[optB88-vdW//rev-vdW-DF2] Ir(cyclo[CCHCHCHCH])(C2H4)2 adsorbed on Ir(100) (remark: the same calculation in rev-vdW-DF2 missed its lab check; an adsorbate's ring lies on the surface, and has nearly left its metal): formation energy with Ir(s), CH4(g) and H2(g) as reference states = 6.49 eV